Computed values

r²SCAN run on BaCaAg3 in Cmcm finished: 450 nm reflectance = 58 %, 550 nm reflectance = 61 %, 633 nm reflectance = 65 %, 650 nm reflectance = 66 %
r²SCAN run on Ti4Nb5In2 in C2/m finished: 450 nm reflectance = 52 %, 550 nm reflectance = 57 %, 633 nm reflectance = 60 %, 650 nm reflectance = 60 %
r²SCAN run on Pt2B in P63/mmc finished: 450 nm reflectance = 49 %, 550 nm reflectance = 51 %, 633 nm reflectance = 54 %, 650 nm reflectance = 55 %
r²SCAN run on TiFe2Ir in F-43m finished: 450 nm reflectance = 52 %, 550 nm reflectance = 56 %, 633 nm reflectance = 54 %, 650 nm reflectance = 55 %
r²SCAN run on Cr3AlC in Pm-3m finished: 450 nm reflectance = 52 %, 550 nm reflectance = 47 %, 633 nm reflectance = 52 %, 650 nm reflectance = 53 %
r²SCAN run on Zr2Au6Al in C2/m finished: 450 nm reflectance = 51 %, 550 nm reflectance = 52 %, 633 nm reflectance = 52 %, 650 nm reflectance = 52 %
r²SCAN run on LiCa2Ge3 in Pnnm finished: 450 nm reflectance = 41 %, 550 nm reflectance = 40 %, 633 nm reflectance = 39 %, 650 nm reflectance = 39 %
r²SCAN run on Sc4NBrCl4 in C2/m finished: 450 nm reflectance = 27 %, 550 nm reflectance = 42 %, 633 nm reflectance = 31 %, 650 nm reflectance = 30 %
r²SCAN run on CaScIn2 in P4/mmm finished: 450 nm reflectance = 57 %, 550 nm reflectance = 60 %, 633 nm reflectance = 56 %, 650 nm reflectance = 56 %
r2SCAN+rVV10 run on La4P3Te in P63/mmc finished: 450 nm reflectance = 33 %, 550 nm reflectance = 34 %, 633 nm reflectance = 33 %, 650 nm reflectance = 32 %
r2SCAN+rVV10 run on Sr2PtSb2 in C2/m finished: 450 nm reflectance = 35 %, 550 nm reflectance = 42 %, 633 nm reflectance = 36 %, 650 nm reflectance = 37 %
r²SCAN run on Zr2Mn3Ir in R-3m finished: 450 nm reflectance = 53 %, 550 nm reflectance = 55 %, 633 nm reflectance = 57 %, 650 nm reflectance = 57 %
r²SCAN run on RuAuZn2 in P4/mmm finished: 450 nm reflectance = 53 %, 550 nm reflectance = 54 %, 633 nm reflectance = 59 %, 650 nm reflectance = 58 %
r²SCAN run on Sc3MgAl12 in P4/mmm finished: 450 nm reflectance = 67 %, 550 nm reflectance = 69 %, 633 nm reflectance = 65 %, 650 nm reflectance = 64 %
r²SCAN run on Ir2ZnGe in P4/mmm finished: 450 nm reflectance = 48 %, 550 nm reflectance = 48 %, 633 nm reflectance = 50 %, 650 nm reflectance = 50 %
r²SCAN run on Sr2Ir4Sn3Sb in P-4m2 finished: 450 nm reflectance = 42 %, 550 nm reflectance = 52 %, 633 nm reflectance = 61 %, 650 nm reflectance = 62 %
r²SCAN run on BaMg5Pd2 in Immm finished: 450 nm reflectance = 65 %, 550 nm reflectance = 75 %, 633 nm reflectance = 78 %, 650 nm reflectance = 79 %
r²SCAN run on Ca3Pd20Si6 in Fm-3m finished: 450 nm reflectance = 46 %, 550 nm reflectance = 50 %, 633 nm reflectance = 59 %, 650 nm reflectance = 61 %
r²SCAN run on Sr2AuGe in P4/mmm finished: 450 nm reflectance = 38 %, 550 nm reflectance = 54 %, 633 nm reflectance = 62 %, 650 nm reflectance = 63 %
r²SCAN run on SrMgAl in C2/m finished: 450 nm reflectance = 61 %, 550 nm reflectance = 59 %, 633 nm reflectance = 61 %, 650 nm reflectance = 62 %
r²SCAN run on MgAg8 in I4/mmm finished: 450 nm reflectance = 90 %, 550 nm reflectance = 95 %, 633 nm reflectance = 96 %, 650 nm reflectance = 96 %
r²SCAN run on Eu2AgSi3 in Fddd finished: 450 nm reflectance = 44 %, 550 nm reflectance = 42 %, 633 nm reflectance = 39 %, 650 nm reflectance = 38 %
r²SCAN run on CaIrSn3 in I4mm finished: 450 nm reflectance = 52 %, 550 nm reflectance = 54 %, 633 nm reflectance = 55 %, 650 nm reflectance = 55 %
r²SCAN run on BaCuZnGe2 in I-4m2 finished: 450 nm reflectance = 50 %, 550 nm reflectance = 48 %, 633 nm reflectance = 47 %, 650 nm reflectance = 47 %